Relaxed structures from a DFT study of interstitial Li at the Si core of the 90° Shockley partial in SiC (F-43m)

They can include metastable forms and reference structures, such as a clean host or a free molecule. Learned potentials proposed many of the starting structures, and made any amorphous part.

The defect in the dipole's cell (C288LiSi288, charge +2, net moment 1 μB), relaxed in r2SCAN:
577
Lattice="15.0888 -15.1411 0.0158 16.9147 15.1411 -0.0209 0 0 12.3218" pbc="T T T"
C 12.055 -10.415 0.009
C 8.444 -7.884 0.017
C 13.824 -7.885 0.007
Si 15.609 -7.255 0.006
C 15.647 -5.364 0.008
C 20.928 -5.379 0.008
Si 22.702 -4.783 0.024
Si 6.589 -4.718 0.011
Si 12.099 -4.734 0.011
Si 17.436 -4.734 0.005
C 22.755 -2.899 0.025
C 27.847 -2.916 0.007
C 6.496 -2.819 0.007
C 12.213 -2.837 0.02
C 17.541 -2.845 0.004
Si 2.867 -2.202 0.006
Si 14.055 -2.202 0.013
C 2.611 -0.312 0.023
C 14.286 -0.315 0.014
Si 0.801 0.323 -0.002
Si 16.099 0.325 -0.003
C 16.277 2.211 0.001
C 27.269 2.157 0.005
C 11.075 2.362 -0.005
Si 18.083 2.843 -0.003
Si 29.043 2.828 -0.008
Si 12.835 2.912 0.002
C 18.153 4.733 0.002
C 23.55 4.681 0.029
C 12.868 4.769 0.007
Si 25.352 5.325 0.004
Si 14.634 5.383 0.004
Si 19.951 5.351 0.005
C 9.34 7.246 -0.002
C 14.637 7.257 0.007
C 19.965 7.25 0.002
Si 11.106 7.857 0.02
Si 16.401 7.888 0
Si 21.753 7.878 0.007
C 11.082 9.717 0.048
C 16.363 9.774 -0.004
C 21.725 9.782 -0.005
Si 12.828 10.357 0.006
Si 18.125 10.406 -0.009
C 18.029 12.296 -0.018
Si 14.47 12.907 -0.019
Si 23.546 2.754 0.065
Si 24.525 -2.322 0.171
Si 10.97 0.538 0.179
C 25.059 -0.499 0.606
Si 8.802 0.518 1.144
C 26.592 -0.493 1.316
C 13.053 -12.935 1.545
Si 14.811 -12.295 1.547
C 14.739 -10.406 1.547
C 20.034 -10.37 1.53
Si 16.503 -9.769 1.545
C 11.131 -7.888 1.548
C 16.492 -7.884 1.545
C 21.777 -7.88 1.54
Si 18.262 -7.248 1.544
C 18.294 -5.369 1.545
C 7.547 -5.304 1.547
Si 20.069 -4.751 1.547
Si 9.364 -4.679 1.517
C 20.152 -2.868 1.542
C 9.395 -2.736 1.465
Si 11.337 -2.16 1.537
Si 16.705 -2.205 1.544
C 22.173 -0.381 1.49
C 16.936 -0.318 1.53
Si 3.457 0.349 1.547
Si 18.766 0.312 1.501
Si 30.171 0.312 1.509
C 3.263 2.23 1.528
C 13.644 2.221 1.545
C 18.961 2.199 1.53
C 8.453 2.323 1.452
Si 20.797 2.803 1.535
Si 4.981 2.908 1.5
Si 15.43 2.853 1.544
Si 10.203 2.965 1.527
C 15.495 4.737 1.544
C 20.846 4.708 1.543
C 26.244 4.665 1.539
C 10.219 4.803 1.539
Si 6.696 5.41 1.508
Si 11.993 5.389 1.546
Si 17.277 5.368 1.542
C 22.666 7.249 1.549
C 17.29 7.258 1.542
Si 13.75 7.876 1.548
Si 19.07 7.887 1.54
C 13.714 9.75 1.549
C 19.039 9.785 1.535
Si 15.462 10.395 1.536
Si 20.815 10.42 1.534
C 15.372 12.281 1.523
Si 17.107 12.929 1.521
C 16.89 14.821 1.515
Si 11.131 -9.808 1.551
Si 12.932 -7.261 1.55
Si 23.547 -7.288 1.551
Si 7.543 -7.243 1.559
C 12.97 -5.358 1.554
C 23.543 -5.444 1.56
Si 25.293 -4.835 1.626
Si 14.778 -4.734 1.55
C 3.817 -2.818 1.553
C 14.886 -2.839 1.556
Si 21.927 -2.271 1.555
Si 26.966 -2.329 1.555
Si 5.592 -2.165 1.569
C 5.339 -0.271 1.586
C 11.745 -0.299 1.618
Si 13.509 0.334 1.576
Si 26.269 2.724 1.551
Si 22.654 5.323 1.568
C 11.989 7.246 1.558
C 25.265 -2.994 1.716
C 24.385 2.107 1.657
Si 23.922 0.232 1.87
C 9.019 -0.266 2.901
Si 8.57 -2.122 3.036
C 29.28 -0.336 3.009
Si 21.344 0.269 3.02
Si 27.401 0.264 2.962
Si 7.591 2.953 3.006
C 7.581 4.797 3.043
C 15.718 -12.926 3.085
Si 17.461 -12.279 3.085
C 12.051 -10.423 3.088
C 17.396 -10.401 3.084
Si 13.833 -9.784 3.086
Si 19.147 -9.757 3.078
C 8.442 -7.887 3.096
C 13.825 -7.889 3.087
C 19.133 -7.888 3.082
Si 15.609 -7.257 3.085
Si 20.896 -7.269 3.081
Si 10.236 -7.239 3.086
C 15.648 -5.367 3.087
C 20.905 -5.415 3.086
C 10.256 -5.305 3.076
Si 22.671 -4.843 3.093
Si 6.647 -4.657 3.093
Si 12.083 -4.711 3.091
Si 17.435 -4.735 3.085
C 22.678 -3.018 3.09
C 27.849 -2.903 3.102
C 12.162 -2.807 3.1
C 17.539 -2.848 3.083
C 6.639 -2.682 3.088
Si 2.864 -2.203 3.086
Si 14.031 -2.194 3.096
Si 19.331 -2.222 3.079
C 2.635 -0.308 3.08
C 14.296 -0.31 3.119
C 19.548 -0.335 3.058
Si 0.819 0.325 3.066
Si 16.111 0.325 3.09
Si 10.853 0.369 3.109
C 11.008 2.246 3.064
C 16.284 2.212 3.081
C 21.659 2.156 3.097
C 27.244 2.163 3.064
C 5.838 2.335 3.058
Si 18.09 2.841 3.075
Si 29.031 2.818 3.059
Si 12.795 2.863 3.08
C 12.845 4.738 3.086
C 18.159 4.735 3.08
C 23.546 4.68 3.129
Si 25.352 5.322 3.086
Si 9.344 5.408 3.075
Si 14.622 5.367 3.084
Si 19.957 5.355 3.083
C 14.629 7.245 3.086
C 9.338 7.255 3.084
C 19.976 7.262 3.08
Si 11.109 7.852 3.104
Si 16.397 7.883 3.082
Si 21.77 7.897 3.085
C 11.091 9.701 3.131
C 16.36 9.77 3.077
C 21.76 9.825 3.074
Si 12.828 10.36 3.095
Si 18.123 10.404 3.073
C 18.027 12.296 3.063
Si 14.465 12.916 3.055
Si 5.952 0.504 3.154
Si 23.534 2.755 3.186
Si 24.359 -2.347 3.268
C 23.846 -0.513 3.732
Si 8.167 0.53 4.334
C 22.306 -0.501 4.406
C 26.735 -0.38 4.547
C 13.039 -12.938 4.62
Si 14.806 -12.299 4.623
C 14.735 -10.41 4.626
C 20.034 -10.366 4.624
Si 11.149 -9.784 4.629
Si 16.501 -9.772 4.624
C 11.14 -7.874 4.624
C 16.49 -7.888 4.625
C 21.779 -7.879 4.621
Si 12.936 -7.252 4.625
Si 18.259 -7.253 4.621
Si 23.548 -7.277 4.639
Si 7.543 -7.241 4.637
C 12.972 -5.353 4.624
C 18.289 -5.376 4.624
C 23.545 -5.427 4.646
C 7.548 -5.305 4.633
Si 20.063 -4.764 4.624
Si 9.362 -4.673 4.626
Si 14.778 -4.733 4.626
C 20.138 -2.892 4.622
C 3.814 -2.828 4.621
C 14.886 -2.842 4.627
C 9.396 -2.732 4.624
Si 21.91 -2.327 4.613
Si 26.961 -2.272 4.632
Si 5.585 -2.169 4.624
Si 16.704 -2.205 4.623
C 16.939 -0.319 4.624
Si 18.746 0.316 4.605
Si 30.151 0.309 4.567
Si 3.423 0.35 4.627
C 3.262 2.233 4.612
C 13.632 2.223 4.624
C 18.949 2.205 4.619
C 8.437 2.325 4.559
Si 20.778 2.818 4.622
Si 26.34 2.805 4.637
Si 4.982 2.915 4.621
Si 10.204 2.919 4.605
Si 15.427 2.85 4.62
C 15.492 4.735 4.623
C 20.84 4.719 4.628
C 26.28 4.71 4.622
C 10.214 4.773 4.612
Si 22.648 5.336 4.649
Si 6.699 5.407 4.594
Si 11.988 5.377 4.629
Si 17.277 5.366 4.62
C 11.987 7.238 4.64
C 17.29 7.256 4.621
C 22.664 7.257 4.63
Si 13.749 7.87 4.628
Si 19.07 7.884 4.62
C 13.717 9.742 4.628
C 19.039 9.781 4.613
Si 15.462 10.396 4.616
Si 20.815 10.416 4.614
C 15.371 12.286 4.601
Si 17.109 12.93 4.6
C 16.893 14.823 4.578
Si 25.302 -4.824 4.685
C 25.279 -2.973 4.741
Si 11.293 -2.16 4.654
C 5.221 -0.286 4.658
C 11.556 -0.269 4.699
Si 13.441 0.345 4.65
C 24.558 2.141 4.741
Si 24.989 0.259 4.954
C 7.822 -0.285 5.996
Si 21.517 0.26 6.049
Si 8.32 -2.151 6.103
C 19.635 -0.338 6.104
C 29.363 -0.339 6.123
Si 27.567 0.263 6.08
C 21.691 2.158 6.139
C 5.874 2.26 6.144
Si 7.582 2.951 6.114
C 7.578 4.796 6.13
C 18.034 12.3 6.143
Si 14.471 12.908 6.142
C 15.711 -12.926 6.163
Si 17.454 -12.279 6.167
C 12.055 -10.415 6.17
C 17.396 -10.396 6.163
Si 13.836 -9.78 6.168
Si 19.145 -9.737 6.158
C 8.443 -7.883 6.178
C 13.825 -7.885 6.166
C 19.138 -7.868 6.16
Si 15.609 -7.255 6.166
Si 10.241 -7.246 6.165
Si 20.906 -7.248 6.16
C 15.647 -5.365 6.166
C 20.928 -5.378 6.167
C 10.271 -5.327 6.154
Si 22.702 -4.782 6.184
Si 6.599 -4.705 6.173
Si 12.092 -4.721 6.163
Si 17.436 -4.734 6.164
C 22.755 -2.899 6.186
C 27.847 -2.916 6.168
C 6.527 -2.806 6.167
C 12.193 -2.824 6.163
C 17.542 -2.845 6.162
Si 2.876 -2.202 6.167
Si 14.039 -2.199 6.164
Si 19.342 -2.22 6.154
C 2.637 -0.309 6.173
C 14.289 -0.314 6.166
Si 0.811 0.325 6.152
Si 16.097 0.325 6.154
Si 6.05 0.374 6.187
C 16.277 2.211 6.161
C 27.269 2.158 6.165
C 11.069 2.349 6.159
Si 18.083 2.844 6.157
Si 23.545 2.754 6.226
Si 29.043 2.829 6.152
Si 12.828 2.905 6.165
C 18.154 4.733 6.163
C 23.55 4.682 6.19
C 12.866 4.766 6.169
Si 25.352 5.327 6.165
Si 9.345 5.398 6.152
Si 14.632 5.381 6.165
Si 19.951 5.353 6.166
C 9.34 7.246 6.16
C 14.637 7.256 6.168
C 19.967 7.253 6.163
Si 11.106 7.857 6.182
Si 16.402 7.888 6.161
Si 21.755 7.882 6.168
C 11.083 9.717 6.209
C 16.365 9.776 6.157
C 21.732 9.788 6.157
Si 12.828 10.357 6.167
Si 18.127 10.407 6.153
Si 24.525 -2.322 6.332
Si 10.919 0.508 6.302
C 25.059 -0.499 6.767
Si 8.814 0.519 7.35
C 26.592 -0.493 7.476
C 9.411 -2.73 7.618
C 8.446 2.326 7.634
C 13.054 -12.935 7.704
Si 14.812 -12.295 7.707
C 14.739 -10.406 7.706
C 20.028 -10.358 7.686
Si 11.131 -9.807 7.712
Si 16.504 -9.769 7.705
C 11.131 -7.887 7.708
C 16.492 -7.884 7.705
C 21.775 -7.873 7.697
Si 12.932 -7.26 7.707
Si 23.547 -7.286 7.712
Si 7.545 -7.239 7.72
Si 18.262 -7.248 7.703
C 12.97 -5.357 7.706
C 18.294 -5.368 7.704
C 23.543 -5.442 7.721
C 7.551 -5.299 7.709
Si 20.069 -4.75 7.707
Si 9.367 -4.672 7.672
Si 14.778 -4.733 7.707
C 20.151 -2.868 7.702
C 3.824 -2.816 7.714
C 14.885 -2.838 7.707
Si 21.927 -2.27 7.715
Si 26.967 -2.328 7.716
Si 5.601 -2.152 7.723
Si 11.342 -2.158 7.688
Si 16.705 -2.204 7.7
C 22.173 -0.381 7.651
C 16.936 -0.318 7.689
Si 3.466 0.348 7.716
Si 13.509 0.333 7.721
Si 18.766 0.312 7.66
Si 30.174 0.312 7.666
C 3.256 2.231 7.687
C 13.646 2.22 7.705
C 18.961 2.2 7.69
Si 26.269 2.725 7.712
Si 20.797 2.804 7.695
Si 4.967 2.92 7.67
Si 15.43 2.853 7.703
Si 10.201 2.961 7.689
C 15.495 4.737 7.705
C 20.847 4.709 7.704
C 26.245 4.666 7.699
C 10.219 4.801 7.702
Si 22.655 5.325 7.728
Si 6.691 5.419 7.666
Si 11.992 5.388 7.708
Si 17.277 5.369 7.703
C 11.989 7.246 7.719
C 17.291 7.259 7.702
C 22.668 7.251 7.71
Si 13.75 7.876 7.709
Si 19.071 7.888 7.701
C 13.715 9.751 7.71
C 19.041 9.786 7.696
Si 15.463 10.396 7.697
Si 20.818 10.424 7.695
C 15.373 12.281 7.683
Si 17.109 12.929 7.681
C 16.896 14.821 7.669
Si 25.293 -4.834 7.787
C 5.322 -0.261 7.758
C 11.754 -0.302 7.752
C 24.385 2.107 7.817
C 25.265 -2.993 7.877
Si 23.922 0.232 8.031
C 9.079 -0.264 9.092
Si 27.402 0.264 9.122
C 15.713 -12.926 9.246
Si 17.456 -12.282 9.248
C 12.052 -10.422 9.248
C 17.395 -10.401 9.245
Si 13.834 -9.784 9.246
Si 19.145 -9.752 9.239
C 13.825 -7.888 9.246
C 19.132 -7.885 9.243
Si 15.609 -7.257 9.245
Si 20.894 -7.266 9.241
Si 10.237 -7.239 9.246
C 15.647 -5.366 9.246
C 20.904 -5.413 9.247
C 10.259 -5.301 9.235
Si 12.09 -4.724 9.244
Si 17.435 -4.735 9.245
C 12.187 -2.82 9.245
C 17.538 -2.848 9.243
Si 2.86 -2.201 9.245
Si 14.048 -2.195 9.249
Si 19.33 -2.222 9.24
Si 8.569 -2.126 9.171
C 2.62 -0.308 9.239
C 19.547 -0.335 9.219
C 29.282 -0.336 9.168
Si 0.816 0.324 9.226
Si 16.112 0.326 9.248
Si 21.343 0.269 9.181
Si 10.889 0.374 9.236
C 11.017 2.245 9.224
C 16.286 2.212 9.241
C 27.245 2.163 9.224
C 5.808 2.368 9.218
Si 18.091 2.842 9.236
Si 29.032 2.818 9.219
Si 12.799 2.864 9.239
Si 7.561 2.984 9.165
C 12.847 4.738 9.247
C 18.16 4.735 9.24
C 7.574 4.822 9.2
Si 25.352 5.323 9.247
Si 9.342 5.412 9.236
Si 14.622 5.367 9.245
Si 19.958 5.356 9.244
C 14.629 7.245 9.247
C 9.339 7.258 9.245
C 19.977 7.263 9.241
Si 16.397 7.882 9.242
Si 21.771 7.899 9.246
C 16.36 9.77 9.237
C 21.762 9.827 9.236
Si 18.122 10.404 9.234
C 18.024 12.294 9.223
Si 14.466 12.917 9.215
C 8.443 -7.885 9.257
Si 22.671 -4.841 9.254
Si 6.648 -4.651 9.253
C 22.678 -3.017 9.251
C 27.85 -2.902 9.263
C 6.641 -2.671 9.251
C 14.295 -0.31 9.275
Si 5.95 0.518 9.347
C 21.659 2.157 9.258
Si 23.534 2.755 9.347
C 23.547 4.681 9.29
Si 11.109 7.853 9.264
C 11.092 9.702 9.291
Si 12.828 10.361 9.256
Si 24.359 -2.346 9.429
C 23.846 -0.513 9.893
Si 7.997 0.596 10.35
C 22.306 -0.501 10.567
C 26.736 -0.38 10.707
Si 30.15 0.309 10.728
C 8.422 2.352 10.702
C 16.889 14.823 10.74
C 13.038 -12.939 10.781
Si 14.805 -12.3 10.785
C 14.735 -10.41 10.788
C 20.028 -10.358 10.79
Si 11.15 -9.785 10.79
Si 16.501 -9.772 10.786
C 11.141 -7.874 10.785
C 16.489 -7.887 10.787
C 21.777 -7.873 10.783
Si 12.938 -7.256 10.787
Si 18.259 -7.252 10.784
Si 23.547 -7.275 10.8
Si 7.544 -7.242 10.798
C 12.974 -5.356 10.786
C 18.289 -5.375 10.786
C 23.545 -5.425 10.807
C 7.55 -5.301 10.795
Si 20.063 -4.764 10.785
Si 25.302 -4.823 10.846
Si 9.367 -4.68 10.789
Si 14.781 -4.734 10.787
C 20.137 -2.892 10.784
C 3.803 -2.835 10.78
C 14.89 -2.842 10.789
C 9.401 -2.736 10.792
Si 21.909 -2.327 10.774
Si 26.961 -2.271 10.793
Si 5.559 -2.151 10.781
Si 11.386 -2.217 10.809
Si 16.707 -2.205 10.785
C 5.151 -0.284 10.827
C 16.937 -0.319 10.786
Si 3.402 0.338 10.799
Si 13.457 0.345 10.812
Si 18.746 0.316 10.766
C 3.249 2.23 10.778
C 13.636 2.222 10.785
C 18.949 2.205 10.78
Si 15.43 2.85 10.78
Si 20.778 2.818 10.783
Si 26.34 2.804 10.797
Si 4.965 2.922 10.774
Si 10.191 2.914 10.757
C 15.493 4.735 10.784
C 20.84 4.719 10.789
C 26.28 4.71 10.782
C 10.214 4.771 10.771
Si 22.648 5.336 10.81
Si 6.693 5.415 10.755
Si 11.986 5.377 10.788
Si 17.277 5.365 10.781
C 11.987 7.238 10.8
C 17.289 7.255 10.781
C 22.665 7.257 10.791
Si 13.749 7.87 10.789
Si 19.069 7.883 10.781
C 13.717 9.742 10.789
C 19.035 9.778 10.774
Si 15.462 10.396 10.776
Si 20.81 10.414 10.773
C 15.37 12.285 10.762
Si 17.107 12.93 10.76
C 25.28 -2.973 10.901
C 11.578 -0.28 10.863
C 24.559 2.141 10.902
Li 9.617 -0.75 11.044
Si 24.99 0.259 11.115
C 7.827 -0.288 12.09
Si 21.516 0.26 12.21
Si 27.567 0.263 12.242
C 15.708 -12.927 12.328
Si 17.451 -12.28 12.327
C 17.395 -10.396 12.327
Si 13.836 -9.78 12.33
Si 19.144 -9.738 12.322
C 19.138 -7.869 12.326
Si 10.242 -7.249 12.327
Si 20.906 -7.249 12.324
C 10.273 -5.328 12.317
Si 8.267 -2.2 12.302
Si 19.342 -2.22 12.316
C 19.635 -0.338 12.266
C 29.363 -0.339 12.285
Si 6.038 0.366 12.312
C 21.691 2.157 12.3
C 5.874 2.256 12.294
Si 7.579 2.956 12.258
C 7.576 4.8 12.289
Si 9.344 5.398 12.309
